DFT results

DFT-PBE gives orthorhombic TaNbAsP (100) (space group Imm2) (10.2 Å thick film) an E_vac − E_F of 4.68 eV. DFT-PBEsol gives trigonal PdAuSn2 (11-20) (space group P-3m1) (6.2 Å thick film) (remark: doubtful) a near-Fermi-level density of states (DOS, window half-width ≈ 0.2 eV) of 0.444 states/eV per atom. DFT-PBE gives Co_Cu in tetragonal PtCuAl4 (space group P4/mmm) (1 of 4 replaced) a near-Fermi-level density of states (DOS, window half-width ≈ 0.4 eV) of 0.399 states/eV per atom. DFT-PBE predicts that the (11-20) surface of GaBP2 (space group R3m) (7.0 Å film) has an ionization potential of 5.37 eV. DFT-PBE gives trigonal HfTaNb2N4 (11-20) (space group P3m1) (7.5 Å thick film) an avg. NN distance r_NN of 2.108 Å, a height difference between the highest and lowest nuclei in the film of 6.134 Å and a shortest interatomic distance of 1.985 Å. DFT-PBE predicts that a sheet of SbVTe3Se has a total magnetic moment per atom of 0.17 Bohr magnetons per atom. DFT-PBE predicts that orthorhombic TaNbN2 (100) (space group Imm2) (4.4 Å thick film) has an E_vac − E_F of 4.01 eV. DFT-PBE gives L1₀-ordered AuAg (110) (6.2 Å thick film) a surface energy per unit area of 0.87 J m-2.